First-principles data

When a (201)-oriented surface of L10 NiPt (space group No. 123) is calculated with DFT (r2SCAN), the workfunction is 4.8 eV.